Computed values

formula & symmetry & system & functional & average distance from each atom to its closest neighbor [Å] & geometric slab thickness excluding atomic radii [Å] & shortest nearest-neighbor distance [Å] \\
\hline
C54 TiSi$_2$ & Fddd, No. 70 & (010) face, 10.3 Å film & PBE & 2.523 & 9.352 & 2.497 \\